DFT results

amorphous InGaZnO4 of low density (5.24 g/cm³), O atom (bonded to 2 In and 1 Ga; 2.68 Å from the defect) at an O vacancy (charge 0; the missing O was bonded to 1 Ga and 3 Zn; nearest metals Ga at 1.6 Å, Zn at 1.7 Å, Zn at 2.5 Å, Zn at 2.6 Å and Zn at 3.7 Å) by LAK on r²SCAN geometries (remark: such values missed their lab check; a learned potential made the glass) → ¹⁷O quadrupole coupling C_Q (eQV_zz/h) 5.52 MHz
amorphous In-Ga-Zn-O (In:Ga:Zn = 2:1:1), O atom (bonded to 2 In and 2 Zn; 3.93 Å from the defect) at an O vacancy holding one H (charge -1; as H on metal; the missing O was bonded to 2 In and 1 Ga; nearest metals In at 1.9 Å, Ga at 2.1 Å, In at 2.3 Å, Zn at 2.7 Å and Zn at 3.2 Å) by HSE06 on r²SCAN geometries (remark: such values missed their lab check; a learned potential made the glass; it may ionize in a larger cell; metals trap two of the electrons, and in HSE06 such forms are almost never as stable as charge +1) → ¹⁷O quadrupole coupling C_Q (eQV_zz/h) -4.03 MHz
amorphous In-Ga-Zn-O (In:Ga:Zn = 2:1:2), O atom (bonded to 1 In, 1 Ga and 1 Zn; 2.64 Å from the defect) at interstitial H (charge -1; as a hydroxyl; nearest metals Zn at 2.4 Å, Zn at 2.4 Å, Zn at 2.6 Å, In at 2.9 Å and In at 3.0 Å) by HSE06 on r²SCAN geometries (remark: such values missed their lab check; a learned potential made the glass; it may ionize in a larger cell; metals trap two of the electrons, and in HSE06 such forms are almost never as stable as charge +1; includes a lasting rearrangement of the glass) → ¹⁷O quadrupole coupling C_Q (eQV_zz/h) 4.94 MHz